{"formula": "α-cristobalite SiO₂(101) with a single-silanol density of 4.9 nm⁻²", "case": "reaction Ge-O-H* + InMe3 → Ge-O-InMe2* + CH4 (next cycle's ligand exchange; following O-H* + GeCl4 → O-GeCl3* + HCl and then O-GeCl3* + H2O → O-GeCl2(OH)* + HCl and then O-GeCl2(OH)* + H2O → O-GeCl(OH)2* + HCl and then O-GeCl(OH)2* + H2O → O-Ge(OH)3* + HCl; the grafted Ge is bonded to one O of the surface), 1.63 nm² cell", "xc": "transition-state theory on HSE06-D3(BJ)//r²SCAN+rVV10 with a CCSD(T) cluster correction", "remark": "r2SCAN+rVV10 missed its lab check on barriers", "base-10 logarithm of the forward reaction rate constant (s⁻¹) from the adsorbed complex at 300 °C": 6.1, "base-10 logarithm of the forward reaction rate constant (s⁻¹) from the adsorbed complex at 400 °C": 7.1}
{"formula": "(001)-(2×1) surface of Ge, clean away from the reaction site", "case": "reaction AlCl2* → AlCl* + Cl* (decomposition of an adsorbed fragment; the group's Cl moves to a surface Ge atom that is bonded to its site, and its Al atom bonds to a surface Ge atom that is two bonds from its site) at neighbouring atoms of two dimers in one row (Ge-AlCl2 and Ge-Cl), 2.56 nm² cell", "xc": "transition-state theory on r²SCAN+rVV10", "remark": "this method missed its lab check on barriers; a higher saddle may lie on the way; a state with two lone dangling bonds may have a lower, spin-polarized form; the surface rearranged as it relaxed", "log10(k/s⁻¹) at 300 °C": 2.3, "log10(k/s⁻¹) at 400 °C": 3.8, "log10(k/s⁻¹) at 500 °C": 4.9}
{"formula": "hydrogen-passivated silicon (111) surface outside the reaction site", "case": "reaction Si3H8(g) → SiH(SiH3)2* + H* (dissociative adsorption) at two neighbouring top atoms (bare Si and bare Si), 1.15 nm² cell", "xc": "transition-state theory on HSE06-D3(BJ)//r²SCAN+rVV10", "remark": "r2SCAN+rVV10 missed its lab check on barriers; a lower path may exist", "log10 of the surface reaction rate constant in s⁻¹, starting from the adsorbed state, at 800 °C": 12.1, "log10 of the surface reaction rate constant in s⁻¹, starting from the adsorbed state, at 1000 °C": 12.2}
{"formula": "(0001)-oriented beta-Si₃N₄ with surface concentrations of 6.0 NH₂/nm2 and 6.0 NH/nm2", "case": "reaction N-Zr(C5H5)(NH2)2* + NH3 → N-Zr(NH2)3* + CpH (co-reactant's ligand exchange; following N-H* + ZrCp(NMe2)3 → N-Zr(C5H5)(NMe2)2* + HNMe2 and then N-Zr(C5H5)(NMe2)2* + NH3 → N-Zr(C5H5)(NH2)(NMe2)* + HNMe2 and then N-Zr(C5H5)(NH2)(NMe2)* + NH3 → N-Zr(C5H5)(NH2)2* + HNMe2; the grafted Zr is bonded to one NH of the surface), 1.50 nm² cell", "xc": "transition-state theory on rev-vdW-DF2//r²SCAN+rVV10", "remark": "r2SCAN+rVV10 missed its lab check on barriers; a higher saddle may lie on the way", "base-10 logarithm of the forward reaction rate constant (s⁻¹) from the adsorbed complex at 300 °C": -1.3, "base-10 logarithm of the forward reaction rate constant (s⁻¹) from the adsorbed complex at 400 °C": 1.1}